Simulation summary

[PBEsol on HSE06 geometries] alpha-Al₂O₃, Na replacing Al, charge +1, spin 3/2, about C3 symmetry, nucleus: O with 4 Al at 1.87 to 2.03 Å, 2.17 Å from the atom with the most spin, mean of 3 alike (remark: the ground state is unsure): isotropic hyperfine interaction with the oxygen-17 nucleus = -11.3 MHz, ¹⁷O anisotropic HFCC A_aniso (A∥ = A_iso + 2A_aniso) = -14.6 MHz, ¹⁷O quadrupole coupling constant = -4.45 MHz, spin density integrated over the atom's Voronoi cell = 0.271 electrons
[r2SCAN ΔSCF on r2SCAN+rVV10 geometries] Si(100)-p(2×2) (clean, buckled dimers), Cl atom (in Cl2Si; bonded to Si; one of 2 alike) of the adsorbed product of the step SiCl3* → SiCl2* + Cl* (earlier: Si2Cl6 dissociates at its bond to SiCl3; SiCl3 = trichlorosilyl), areal coverage of 0.85 per square nanometer (remark: not checked against measurements; the product may have lower forms): Cl 2p3/2 binding energy shift relative to Cl bonded to Si in gas-phase Si₂Cl₆ = -2.23 eV, Cl 2p3/2 binding-energy shift excluding final-state relaxation, relative to Cl bound to Si in gaseous Si₂Cl₆ = -0.42 eV, screening contribution to the Cl 2p3/2 binding energy shift with respect to Cl bound to Si in gaseous Si₂Cl₆ = -1.81 eV
[HSE06] monoclinic HfO2 in P21/c, Nb on Hf's site next to Sc on Hf's site, charge +1, spin 1/2, about C1 symmetry, nucleus: O with 2 Hf at 2.15 to 2.23 Å and 1 Sc at 2.19 Å, with the most spin: isotropic hyperfine interaction with the oxygen-17 nucleus = -44.7 MHz, ¹⁷O anisotropic HFCC A_aniso (A∥ = A_iso + 2A_aniso) = -121 MHz, ¹⁷O quadrupole coupling constant = -14.3 MHz, electric field gradient asymmetry parameter = 0.10, spin density integrated over the atom's Voronoi cell = 0.817 electrons, s-projected spin magnetization within the atom's PAW sphere = 0.012 electrons
[r2SCAN] α-Ga2O3 (R-3c) with Cl on 1.04% of the O sites (6.5×10²⁰ cm⁻³), periodic array of neutral dopants, at the undoped r2SCAN lattice, no spin-orbit coupling (remark: the same calculation in HSE06 missed its lab check): theoretical energy gap change due to doping, between the band edges of host character = 0.014 eV
[CCSD(T)//ωB97X-D3(BJ)] appearance of F⁺ from gaseous TaF₄(NCO) under electron impact (co-products: TaF₃(NCO) + 2 e⁻) (remark: not checked against measurements): thermodynamic threshold (T = 0 K) = 23.28 eV
[r2SCAN+rVV10] fluorinated wurtzite ZnO(10-10) with 11.9 F/nm², ligand transfer F* + CH3OH → OCH3* + HF, which hands OCH3 to a top Zn atom (originally bonded to 4 F and 1 O), 1.34 nm² supercell (remark: the surface is metastable, as it has a lower form): zero-point vibrational energy correction to the barrier from the adsorbed state = -0.08 eV, ZPE correction to E_TS (referenced to separated reactants) = 0.00 eV, zero-point vibrational energy correction to the adsorption energy before reaction = 0.08 eV, ZPE correction to the reaction energy (separated reactants → separated products) = -0.06 eV
[HSE06 ΔSCF on r2SCAN+rVV10 geometries] hydroxylated α-cristobalite SiO₂(101) (single silanols, 4.9 OH/nm²), O atom (in CHCoO2; bonded to C and Co; one of 2 alike) of the adsorbed product of the step O-Co(C5H5)* + HCOOH → O-Co(O2CH)* + CpH (earlier: CoCp2 binds at O-H and loses Cp as CpH), areal coverage of 0.61 per square nanometer (remark: not checked against measurements; the product may have lower forms): O 1s binding energy shift relative to O bonded to C in gas-phase HCOOH = -0.73 eV
[rev-vdW-DF2] AlH3(N(CH3)3) adsorbed on Al-terminated γ-TiAl(110) precovered with 19.0 Ti per nm², supercell area of 1.37 nm² (remark: the surface itself rearranges; a bond is so stretched that an adsorbate may be little more than its pieces; the layer rearranges into a lower form than its reference; an adsorbed state may be short-lived; it may split as it lands): ΔWF on adsorption = -0.67 eV, highest harmonic vibrational frequency of the adsorbate = 3043 cm-1
[r2SCAN] interstitial O in amorphous In-Ga-Zn oxide (In:Ga:Zn = 3:2:1), at a site where it rests at charge 0 as a peroxide ion, with O bonded to In at 2.11 Å, In at 2.34 Å, In at 2.56 Å, and O bonded to In at 2.17 Å, In at 2.26 Å, In at 2.31 Å (remark: a learned potential made the glass; not checked against measurements, and a related check on crystals missed; a single hole may be bound too weakly; one site in one model; includes a lasting rearrangement of the glass): (0/-1) charge transition level below the CBM = 0.89 eV, (0/-1) charge transition level above the VBM = 0.56 eV
[r2SCAN+rVV10] amorphous ZnSnO3, reaction Zn-O + H2O → Zn-OH + H-O of one molecule with one Zn-O bond, at one 2.01 Å bond picked for a low transition state, with the attacked Zn bonded to 4 O, and the leaving O to 2 Sn and 1 Zn at angles of 98° and 132° to the bond (remark: a learned potential made the glass; other bonds change too; includes a lasting rearrangement of the glass): ΔZPE of the pre-reaction complex (vs. free molecule + bare glass) = 0.10 eV, ZPE(TS) − ZPE(free gas) − ZPE(empty glass) = 0.10 eV, ZPE correction to ΔE_rxn (relative to the separated gas molecule and glass) = 0.13 eV
[r2SCAN] cubic Mo3 Si1 in Pm-3n, Ge replacing Si: QTAIM atomic charge q(Ge) = -0.65 e, Ge magnetic moment = 0 μ_B, relaxation volume ΔV_rel = 1.8 Å^3, shortest Ge-Mo interatomic distance = 2.75 Å
[HISS] A-La₂O₃, Co replacing La, N↑ − N↓ equivalent to 2 μB at q = -2 and 1 μB at q = -3 (remark: it has rearranged away from the named sites; the host itself traps this carrier about as well; this method missed its lab check): (-2/-3) charge transition level above the VBM = 5.64 eV, (-2/-3) charge transition level below the CBM = 0.25 eV
[HSE06 on r2SCAN+rVV10 geometries] Sn-doped polar orthorhombic ZrO₂ (Pca2₁) with Sn on 6.25% of cation sites, (001) film, 0% biaxial strain, Zr₃₀Sn₂O₆₄ SQS cell, homogeneous polarization switching via the tetragonal phase: theoretical energy gap (at the transition state) = 5.56 eV
[HSE06] cubic B1 N1 in F-43m, Cr replacing B, charge -2, spin 5/2, about Td symmetry, nucleus: N with 4 B at 1.55 to 1.59 Å, 3.0 Å from the atom with the most spin, mean of 12 alike: integrated p spin density inside the atomic PAW sphere = 0.004 electrons
[optB88-vdW//rev-vdW-DF2] the reaction Ru(PhEt)(chd)* → Ru(PhEt)* + chd* on Ru(10-15) precovered with 5.9 NH per nm², 1.69 nm² cell, PhEt: ethylbenzene, chd: 1,3-cyclohexadiene (remark: the same calculation in rev-vdW-DF2 missed its lab check on clean surfaces' barriers; the layer rearranges into a higher form than its reference, and a lower one may exist; the search may have missed a lower arrangement of the layer; no saddle, as the path falls straight to the products; the top lies below the separated reactants or products): maximum energy along the proposed reaction path, relative to the gas-phase reactant = -2.93 eV
[HSE06 ΔSCF on r2SCAN+rVV10 geometries] hydroxylated monoclinic ZrO2(-111), with 4.5 bridging OH per nm², surface Zr atom (bonded to 6 O, and to O of the adsorbate; 1.6 Å below the adsorbate-free surface's top heavy atom) beside intact adsorbed N2O, coverage 0.75 per nm² (remark: its lab check passed, but had no case like this; its calibration, in a metal, may not carry over; less sure for a transition metal in a compound): Zr 3d5/2 BE (vs. E_vac of the adsorbate-free surface, one-point calibration to experiment) = 185.93 eV
[HSE06] ordered Hf₀.₅Zr₀.₅O₂ in Pc, Pt replacing Hf, polar orthorhombic phase, Hf and Zr in alternate (001) planes, charge +1, spin 1/2, about C1 symmetry, nucleus: Pt with 6 O at 1.92 to 2.06 Å, part of the defect, 1.92 Å from the atom with the most spin (remark: transition-metal guests' couplings missed their lab check; much of the isotropic part may be the PAW potential's error; the orbital term is left out, and may be large): smallest-magnitude principal value of the ¹⁹⁵Pt hyperfine tensor = -393 MHz, ¹⁹⁵Pt hyperfine A-tensor eigenvalue of intermediate magnitude = -428 MHz, largest-magnitude principal value of the ¹⁹⁵Pt hyperfine tensor = -796 MHz, core-polarization contribution to the isotropic ¹⁹⁵Pt hyperfine coupling = -590 MHz
[PBEsol ΔSCF on r2SCAN+rVV10 geometries] uncovered (111) face of iridium, O atom (in C4H10AlO; bonded to C and Al, and to Ir of the surface) of the adsorbed product of the step AlMe2(OiPr) → AlMe(OiPr)* + Me*, areal coverage of 0.98 per square nanometer (remark: not checked against measurements; the product may have lower forms): core-level O 1s binding-energy shift (relative to O bonded to C and Al in gaseous AlMe2(OiPr), after adding the adsorbate-free surface's work function) = -0.16 eV
[r2SCAN on HSE06 geometries] rutile SnO₂, Ni replacing Sn, charge -2, spin 1, about D2h symmetry, nucleus: Sn with 6 O at 2.01 to 2.10 Å, 3.14 Å from the atom with the most spin, mean of 2 alike (remark: the isotropic part lacks core polarization): Fermi contact term of the ¹¹⁹Sn hyperfine interaction = 52.3 MHz, anisotropic part (A∥ − a)/2 of the ¹¹⁹Sn hyperfine interaction = 1.20 MHz
[RPBE//rev-vdW-DF2] SiH₂I₂(a) → SiHI₂(a) + H(a) on Si-terminated t-MoSi₂(112) predosed to a coverage of 14.5 F atoms/nm², supercell area of 1.24 nm² (remark: the layer has a lower arrangement that the search missed; the surface itself rearranges; the layer rearranges into a higher form than its reference, and a lower one may exist; may include a further rebuilding of the surface; the clean surface was searched harder than the layer; it binds differently on the clean surface): ΔE_TS relative to the clean surface (gas-phase reference for both) = 1.87 eV
[binary-encounter-Bethe (BEB) theory on G0W0 levels//ωB97X-D3(BJ)] gaseous Cr(C2H4)(CO)5, name: pentacarbonyl(ethylene)chromium (remark: not checked against measurements): Maxwellian electron-impact ionization rate coefficient at T_e = 2 eV = 7.8e-16 m³/s, Maxwellian electron-impact ionization rate coefficient at T_e = 3 eV = 4.9e-15 m³/s, Maxwellian electron-impact ionization rate coefficient at T_e = 5 eV = 2.9e-14 m³/s, Maxwellian electron-impact ionization rate coefficient at T_e = 10 eV = 1.5e-13 m³/s
[r2SCAN on HSE06 geometries] tetragonal GeO₂, Al–Ga defect pair (Al_Ge–Ga_Ge), charge 0, spin 1, about Cs symmetry, nucleus: Ga with 6 O at 1.87 to 2.06 Å, part of the defect, 2.06 Å from the atom with the most spin (remark: the isotropic part lacks core polarization; in a test radical the isotropic part was over 25% off the all-electron value): ⁶⁹Ga isotropic hyperfine coupling = -34.7 MHz, axial hyperfine coupling constant b of ⁶⁹Ga (with A∥ = a + 2b) = -0.68 MHz
[r2SCAN on r2SCAN+rVV10 geometries] bare (010) β-Ga₂O₃, surface O atom (bonded to 4 Ga; 1.6 Å below the adsorbate-free surface's top heavy atom) beside reacted H2S (split into SH (on Ga) and H (on O)), areal coverage of 0.73 per square nanometer (remark: the surface is metastable, as it has a lower form; other products may be lower): ground-state q_Bader(O) = -1.30 e, Bader charge of O with the core hole (hole charge included) = -0.82 e
[DD-RSH-CAM] inverse spinel Zn₂SnO₄ in P4₁22, Ag interstitial (remark: a lower state may be missing; this method missed its lab check on levels): ZPL (e⁻ capture at q = +2) = 3.01 eV, Franck–Condon shift for electron capture at charge +2 = 1.17 eV, PL peak position for radiative electron capture by the +2 charge state = 1.84 eV, emission FWHM at 300 K for electron capture in charge state +2 = 0.70 eV
[LAK on r2SCAN geometries] amorphous In-Zn mixed oxide with a molar In-to-Zn ratio of 1:1, Zn atom (neighbours O at 1.99, 2.01 and 2.03 Å; H at 1.66 Å; nearest metal Zn at 2.77 Å; 1.66 Å from the defect) at an O vacancy with one H 4.1 Å away (charge -1; as H on metal; the missing O was bonded to 2 In and 2 Zn; the metals nearest to the vacant site are Zn at 1.6 Å, In at 1.8 Å, In at 2.5 Å, In at 3.1 Å and Zn at 3.3 Å) (remark: such values missed their lab check; a learned potential made the glass; metals trap two of the electrons, and in HSE06 such forms are almost never as stable as charge +1): C_Q (e²qQ/h) of ⁶⁷Zn = 20.7 MHz, quadrupolar asymmetry parameter η_Q = 0.77
[r2SCAN] amorphous In-Zn mixed oxide with a molar In-to-Zn ratio of 1:3, Zn atom (bonded to 3 O; to 4 O without the defect; 2.25 Å from the defect) at an O vacancy with one H 3.4 Å away (charge -1; as H on metal; the missing O was bonded to 3 In and 1 Zn; the metals nearest to the vacant site are In at 1.7 Å, Zn at 2.0 Å, Zn at 2.2 Å, Zn at 2.7 Å and Zn at 3.0 Å) (remark: not checked against measurements; a learned potential made the glass; it may ionize in a larger cell; metals trap two of the electrons, and in HSE06 such forms are almost never as stable as charge +1; without the cell's charged background, about 0.2 eV higher per unit of positive charge; with the core hole its sign may differ): Zn 1s BE shift (initial state only) vs. mean Zn BE of the defect-free film = 1.10 eV, initial-state zinc 1s core-electron binding energy minus that of the same atom without the defect = 0.64 eV
[DD-r2SCAN] tetragonal Hf1 O4 Si1 in I4₁/amd, La–H defect pair (La_Hf–Hᵢ), ground-state structure at each charge state q (remark: not checked against measurements): (+1/0) charge transition level above the VBM = 0.94 eV, linear pressure coefficient of ε(+1/0) − E_VBM = 2 meV/GPa, pressure dependence of the (+1/0) level depth below E_C, d(E_C − E_T)/dP = 22 meV/GPa
[PBEsol on HSE06 geometries] zircon-type ZrSiO₄, Al–vacancy defect pair (Al_Si–Vac_O), charge +2, spin 1/2, about C1 symmetry, nucleus: Si with 4 O at 1.61 to 1.68 Å, 3.31 Å from the atom with the most spin: spin density integrated over the atom's Voronoi cell = 0.000 electrons
[DLPNO-CCSD(T)/CBS//B3LYP-D4 plus ωB97M-V/SMD solvation with no outer waters] formation of [Ge(C₂H₃O₂)₂(OH)₄]²⁻ from [Ge(C₂H₃O₂)(OH)₅]²⁻ and C₂H₄O₂ in aqueous solution with release of H₂O, ligand, in any protonation state: acetate (remark: not checked against measurements, and ωB97M-V/SMD's mean absolute error on binding constants is 9.3 log units): common logarithm of the reaction equilibrium constant at 25 °C = 4.0
[HSE06] interstitial O near the Al₂SiO₅/GaN(0001) interface, 5.4 Å into the GaN from interface 2, the N face, (000-1), of GaN against Al2SiO5, bonded to 4 Ga at charge +2, bonded to 3 Ga at charge -2 (remark: one site in one model; includes a wider rearrangement of the stack; the defect moves or rebonds away from this site; this method missed its lab check; includes rebonding): vertical charge transition level above the GaN VBM (charge +1 → 0) = 2.81 eV, reorganisation energy released in charge state 0 after vertical charge transition from +1 = 1.22 eV, vertical charge transition level above the GaN VBM (charge 0 → +1) = -0.10 eV, reorganisation energy released in charge state +1 after vertical charge transition from 0 = 1.69 eV, configuration coordinate displacement ΔQ for the +1/0 transition = 11.3 amu^½ Å
[G0W0@ωB97X-D3(BJ)//ωB97X-D3(BJ)] gaseous ZrCp(NMe2)3, name: (cyclopentadienyl)tris(dimethylamido)zirconium (remark: not checked against measurements): binding energy of occupied level 19, counted from the highest, with levels of like energy grouped = 22.4 eV, binding energy of occupied level 20, counted from the highest, with levels of like energy grouped = 26.5 eV, binding energy of occupied level 21, counted from the highest, with levels of like energy grouped = 26.6 eV, binding energy of occupied level 22, counted from the highest, with levels of like energy grouped = 26.8 eV, binding energy of occupied level 23, counted from the highest, with levels of like energy grouped = 35.7 eV
[ωB97X-D3(BJ)] gas-phase adduct of MoOCl₂F₂ with HF preceding protonolysis to MoOClF₃ and HCl, spin singlet: entropy relative to the separated reactants at 298 K and 1 bar = -121.2 J/(mol K), Hirshfeld group charge Q of the atoms originating from the first reactant = -0.09 e